First-principles data

[HSE06] Tl₂MnSnCl₆(112̄0) surface in R3̄, 3.7 Å thick film (remark: not the ground state): magnetic moment = 0.50 μB per atom
[PBEsol] TiRhCoIn in I-4m2, Mn substituting for Co, 1 in 8: substitution energy = 0.37 eV
[rev-vdW-DF2] Ag₂SnSTe₂(100) surface in Cmc2₁, 13.2 Å thick film: VBM depth below vacuum = 4.98 eV
[PBEsol] PtSeTe(001) surface in P2₁/m, 13.6 Å thick film: surface energy σ = 0.82 J/m2
[vdW-DF-C09] BaIr₂BP in I4mm, Ga_B defect, site fraction 1/5: average DOS within approximately ±0.4 eV of the Fermi level = 0.283 states/eV per atom
[SCAN+rVV10] Ca₃Mg₄Y₂, film with its surfaces parallel to the (0001) planes, ~10 Å thick, indexed on the ordered crystal's axes, outermost Ca replaced by Ba: average DOS within approximately ±0.2 eV of the Fermi level = 1.128 states/eV per atom
[rVV10] ordered MgBr₀.₅I₁.₅ in Pm, two-dimensional crystal, 2 ML: calculated band-gap energy = 3.36 eV
[PBEsol] Co₄Pt₅Cu in P4/mmm: mean atomic volume = 13.0 Å3/atom